Q: What does PBEsol on r2SCAN geometries give for an Y dopant on a Nb site (YNb) in hexagonal niobium disilicide (NbSi₂) in #180 (rich limits from the elemental reference phases or the onset of spontaneous vacancy formation, neglecting secondary compound phases) (remark: not checked against measurements)?
A: The Y impurity formation energy in the Nb-rich limit, referenced to bulk Y is 1.65 eV and the Y impurity formation energy in the Si-rich limit, referenced to bulk Y is -0.32 eV.

Task: estimate the r2SCAN+rVV10 with HSE06 band edges result for an O dopant on a Te site (OTe) in cubic ordered Mg₀.₇₅Cd₀.₂₅Te in #215 (ordered alloy) (remark: spin-orbit coupling matters here, and is left out; a charge may not be stable; may be too deep; the host's gap may be too narrow).
Answer: E(2-/1-) - E_VBM 2.62 eV and E_CBM - E(2-/1-) 0.13 eV

Task: estimate the r2SCAN result for an In atom (bonded to 6 O; 3.96 Å from the defect) at interstitial H (charge +1; as a hydroxyl; nearest metals In at 2.6 Å, In at 2.7 Å, In at 3.1 Å, In at 3.3 Å and In at 3.4 Å) in amorphous form of In₂O₃ (remark: not checked against measurements; a learned potential made the glass; includes a lasting rearrangement of the glass; without the cell's charged background, about 0.2 eV higher per unit of positive charge; with the core hole its sign may differ).
Answer: initial-state In 1s core-level shift (CLS) from the mean In binding energy in the defect-free film -0.08 eV and initial-state In 1s core-level shift (CLS) from the same atom's binding energy in the pristine structure -0.10 eV

Task: estimate the rev-vdW-DF2//r2SCAN+rVV10 result for the etch step CH3F(g) → CH3 (on 1 Ta) + F (on 1 Ta) (CH3F breaking its C-F bond) on bare cubic TaN(100), distorted (1.54 nm² surface cell) (remark: not checked against measurements; its electronic state is in doubt; the ideal slab's distortion is peculiar to this cell).
Answer: intrinsic barrier from the adsorbed state 0.45 eV, ΔE_TS (relative to the separated reactants) 0.21 eV, reverse activation energy 3.20 eV and highest overall barrier between any state and a later state on the energy profile 0.45 eV

Q: What does ωB97M-V/SMD//B3LYP-D4 give for the first saddle point on the aqueous pathway for Si-Si bond cleavage in Si(OH)₃-SiF₃ (Si cluster model) by HF₂⁻ (3 further explicit waters, etchant at 1 mol/L, associative path; at this point: Si-F forms)?
A: The Wiberg bond order between the central Si and the leaving Si is 0.80, the IAO partial charge of the central Si is 1.51 e, the IAO atomic charge on the departing Si atom is 1.58 e and the Si-F Wiberg bond order (forming bond) is 0.16.

Task: estimate the HSE06 result for an O dopant on a N site complexed with Si on the N site (ON–SiN) in β-trisilicon tetranitride (charge -1, spin 1/2, on the N site with 3 Si at a mean 1.74 Å and the N site with 3 Si at a mean 1.74 Å, about C1 symmetry, nucleus: N with 3 Si at 1.65 to 1.75 Å, 1.75 Å from the atom with the most spin).
Answer: smallest-magnitude principal value of the ¹⁴N hyperfine tensor 7.00 MHz, intermediate-magnitude principal value of the ¹⁴N hyperfine tensor 7.30 MHz, largest-magnitude principal value of the ¹⁴N hyperfine tensor 12.8 MHz and core polarisation term of the ¹⁴N isotropic HFCC -1.42 MHz

Task: estimate the r2SCAN+rVV10 result for the etch step (*NH)SiF(CH3)2 + HF(g) + NH3(g) → *NH2 + NH3(g) + SiF2(CH3)2(g) (HF breaking the last Si-N back bond, with NH3 as the proton's relay) on α-cristobalite SiO2(101) with 4.9 single silanols per nm² (1.63 nm² cell).
Answer: change in outward dipole moment per cell after the reaction step and removal of any gaseous product, relative to the surface before the step -0.26 e Å

Q: What does PBEsol on r2SCAN geometries give for Ir migration by the interstitial mechanism in W in Pm-3n (remark: not checked against measurements)?
A: The formation energy of the highest transition state for Ir migration, referenced to bulk Ir is 7.37 eV.

Task: estimate the LC-ωPBE-D3(BJ)/SMD//B3LYP-D4 result for wet-chemical Si-H bond oxidation by aqueous H₂O₂ in a SiH(SiH₃)₂-H cluster representing silicon (4 additional explicit water molecules, 1 M etchant, single-step oxidation, alternative to the lowest pathway found) (remark: this method missed its lab check).
Answer: effective activation Gibbs energy at 25 °C (maximum rise above the lowest preceding minimum, reactants included) 201.1 kJ/mol

Q: What does HSE06 on r2SCAN geometries give for Ti on Ga's site at the As core of the 90° Shockley partial in GaAs in F-43m (Burgers vector 1/6⟨112⟩, line along ⟨110⟩, glide plane (111), core structure: glide set, with the double-period reconstruction, one defect per 16.0 Å of line) (remark: the same calculation in r2SCAN missed its lab check in Si; includes the potential of a charged line, which depends on the cell)?
A: The defect–dislocation binding energy at E_F = E_V + 0.25 eV, positive for attraction is 0.40 eV and the defect–dislocation binding energy at E_F = E_V + 1.11 eV, positive for attraction is 1.55 eV.

Q: What does ωB97M-V/C-PCM//B3LYP-D4 give for HCl + Sn(OH)₃(OSnF₃) → SnF₃Cl + Sn(OH)₄ (in water) (purely implicit solvation in pure water, undissociated molecules at 1 M) (remark: checked against only a few measurements)?
A: The Gibbs free energy of reaction at 25 °C is -47.5 kJ/mol.

Q: What does ωB97M-V/SMD//B3LYP-D4 give for the SiF₃-H + H₂SO₅ reaction (Si–H oxidation, aqueous) (multi-step oxidation pathway, 3 extra explicit waters, 1 mol L⁻¹ pre-associated etchant) (remark: this method missed its lab check)?
A: The ΔG(separated reactants → reactant complex) at 25 °C is 28.8 kJ/mol, the Gibbs energy of activation for TS1 measured from the separated reactants (Si-O formation and H transfer, 25 °C) is 55.2 kJ/mol, the G_rel of the intermediate (adduct, 25 °C, separated reactants as reference) is 47.0 kJ/mol, the ΔG(25 °C) for separated reactants → TS2 (Si–H and O–O cleavage with H–O formation and H transfer) is 103.5 kJ/mol and the relative Gibbs energy of the post-reaction complex (25 °C, separated reactants as zero) is -430.9 kJ/mol.

Task: estimate the harmonic transition-state theory on RPBE//rev-vdW-DF2 result for the reaction AlH3(N(CH3)3)* → AlH2(N(CH3)3)* + H* on Al-terminated θ-CuAl2(001) precovered with 6.2 I per nm² (surface cell area 1.46 nm²) (remark: the layer rearranges into a higher form than its reference, and a lower one may exist; may be too fast, as any rise to the separated fragments isn't counted; the reactant is unbound in this method, so this means little).
Answer: decadic logarithm of the forward rate coefficient in s⁻¹ at 200 °C 8.0, decadic logarithm of the forward rate coefficient in s⁻¹ at 300 °C 8.9 and decadic logarithm of the forward rate coefficient in s⁻¹ at 400 °C 9.5

Task: estimate the HSE06 result for a Be dopant on a Si site (BeSi) in 3C-carborundum (3C polytype, charge -1, spin 1/2, about C3v symmetry, nucleus: C with 4 Si at 1.88 to 1.90 Å, 2.95 Å from the atom with the most spin, mean of 3 alike).
Answer: smallest-magnitude principal value of the ¹³C hyperfine tensor 9.40 MHz, intermediate-magnitude principal value of the ¹³C hyperfine tensor 9.61 MHz, ¹³C hyperfine tensor eigenvalue with the largest absolute value 24.1 MHz and core-polarization contribution to the ¹³C isotropic hyperfine coupling constant -5.07 MHz

Q: What does r2SCAN with HSE06 band edges give for a N dopant on an O site (NO) in monoclinic zirconium oxide in #14 (at the 4e position with 3 Zr and 1 O nearest neighbours, average bond length 2.21 Å, under the growth conditions giving the lowest formation energy, Δμ(N) = -1.03 eV, Δμ(O) = -4.17 eV vs. the elemental references) (remark: not checked against measurements)?
A: The defect formation energy at the valence band maximum (q = +1) is 0.65 eV.

Q: What does r2SCAN + T-matrix and Boltzmann transport give for Si on O's site in ZnInGaO4 in R3m (ordered model, (1 Zn + 3 In)-coordinated O site, charge +4, Si relaxed off the site, like an interstitial beside a vacancy, no free-carrier scattering, 1e20 defects/cm³) (remark: this method missed its lab check on dopants that give free carriers; the defect's scattering is probably a little low; the real, disordered material conducts heat much less well; rough, as an atom is too loosely held to be harmonic)?
A: The mean phonon-defect scattering rate τ⁻¹ at 0.5 THz from the force-constant perturbation V_K alone is 0.54 ns⁻¹, the mean phonon-defect scattering rate τ⁻¹ at 1 THz from the force-constant perturbation V_K alone is 19 ns⁻¹, the mean phonon-defect scattering rate τ⁻¹ at 1.5 THz from the force-constant perturbation V_K alone is 140 ns⁻¹, the mean phonon-defect scattering rate τ⁻¹ at 2 THz from the force-constant perturbation V_K alone is 250 ns⁻¹, the mean phonon-defect scattering rate τ⁻¹ at 3 THz from the force-constant perturbation V_K alone is 140 ns⁻¹ and the mean phonon-defect scattering rate τ⁻¹ at 4 THz from the force-constant perturbation V_K alone is 180 ns⁻¹.

Task: estimate the G0W0@ωB97X-D3(BJ)//ωB97X-D3(BJ) result for gaseous GaH2(NMe3) (name: dihydrido(trimethylamine)gallium) (remark: not checked against measurements).
Answer: binding energy of occupied level 1 counted down from the HOMO, degenerate levels counted once 6.4 eV, binding energy of occupied level 2 counted down from the HOMO, degenerate levels counted once 9.7 eV, binding energy of occupied level 3 counted down from the HOMO, degenerate levels counted once 10.2 eV, binding energy of occupied level 4 counted down from the HOMO, degenerate levels counted once 10.5 eV, binding energy of occupied level 5 counted down from the HOMO, degenerate levels counted once 13.3 eV and binding energy of occupied level 6 counted down from the HOMO, degenerate levels counted once 13.8 eV

Task: estimate the r2SCAN with HSE06 band edges result for Gd on Ta's site in ferroelectric LiTaO3 in R3c (remark: a further charge may be stable).
Answer: maximum stable charge state 2 e and minimum stable charge q_min -2 e

Task: estimate the RPBE on rescaled r2SCAN geometries result for an isolated 0.71 nm thick (001) slab of tetragonal Ru₂Al₃ in #139 (5-atomic-layer slab, Al-terminated on both sides, unrelaxed spacing of 1.26 Å to the subsurface Ru layer) (remark: this method missed its lab check on elements' work functions).
Answer: work function Φ 3.29 eV

Task: estimate the r2SCAN with half a core hole result for an O atom (neighbours Ga at 1.78 Å (which has 4 O), Zn at 1.95 Å (5 O), Zn at 1.97 Å (4 O); 3.54 Å from the defect) at an O vacancy (charge 0; the missing O was bonded to 3 Ga and 1 Zn; nearest metals Ga at 1.6 Å, Ga at 1.8 Å, Ga at 2.1 Å, Zn at 2.7 Å and Ga at 3.5 Å) in amorphous Ga-Zn oxide (Ga:Zn = 5:1) (remark: such values missed their lab check; a learned potential made the glass).
Answer: O K-edge XAS onset shift vs. the same atom in the defect-free structure -0.08 eV and change in oxygen K-edge X-ray absorption centroid energy from that of the same atom without the defect 0.03 eV

Q: What does rev-vdW-DF2 give for the reaction MoCp(CO)2(NO)* → MoCp(CO)2* + NO* on Mo(321) precovered with 10.8 O per nm² (surface cell area 1.67 nm²)?
A: The d(Mo–N) at the transition state for the bond being cleaved is 2.81 Å, the modulus of the imaginary harmonic frequency of the transition structure on a rigid slab is 44 cm^-1, the q_ads(TS), net Bader charge is -2.99 e and the zero-point energy correction to the forward activation energy is -0.04 eV.

Q: What does harmonic transition-state theory on RPBE//rev-vdW-DF2 give for bond cleavage in adsorbed SiBr₂Cl₂ yielding SiBrCl₂* + Br* on the Mo/Si termination of tetragonal MoSi₂(110) (remark: the saddle has no imaginary mode on a rigid slab; the barrier may be too low, as DFT didn't follow the whole path)?
A: The decadic logarithm of the forward rate coefficient in s⁻¹ at 200 °C is 9.9, the decadic logarithm of the forward rate coefficient in s⁻¹ at 300 °C is 10.4, the decadic logarithm of the forward rate coefficient in s⁻¹ at 400 °C is 10.7, the log10 of the site-normalized backward rate constant in s⁻¹ at unit coverages, 300 °C is 5.3 and the log₁₀ of the surface reaction probability per collision from the gas phase at 300 °C is -0.5.

Task: estimate the RPBE ΔSCF on r2SCAN+rVV10 geometries result for a C atom (in C8H20N2Si; bonded to 3 H and C; C-C 1.52 Å) of reacted SiH2(NHtBu)2 (split into C8H20N2Si (on O and Ru) and 2 × H (on Ru)) on Ru(0001), with a quarter layer of O in hcp hollows (2×2) (coverage 0.57 per nm²) (remark: its lab check passed, but had no case like this; other products may be lower).
Answer: BE(C 1s) relative to the Fermi edge with single-line experimental calibration 284.32 eV

Q: What does RPBE ΔSCF on r2SCAN+rVV10 geometries give for a C atom (in CH3; bonded to 3 H, and to 3 Cu of the surface) of reacted CdMe2 (split into CH3Cd (on Cu) and CH3 (on Cu)) on bare Cu(111) slab (coverage 1.14 × 10¹⁴ cm⁻²) (remark: not checked against measurements; other products may be lower)?
A: The core-level C 1s binding-energy shift (relative to C bonded to 3 H and Cd in gaseous CdMe2, after adding the adsorbate-free surface's work function) is -1.04 eV.